r2SCAN ΔSCF on HSE06 geometries run on amorphous Al2O3 on amorphous InGaZn4O7, Al atom (bonded to 4 O at 1.74 to 1.89 Å; 2.6 Å from the defect's centre; 2.2 Å into the amorphous Al2O3 from the interface) at interstitial O (charge 0; 1.4 Å into the amorphous Al2O3 from the interface) in a stack (remark: atoms' shifts narrowly missed their lab check; one small model of the interface; includes a wider rearrangement of the stack; atoms move off their sites; the frozen core made Al's shifts 12% off in test molecules) finished: Al 2p binding energy shift relative to the average inside the defect-free amorphous Al2O3 = 0.84 eV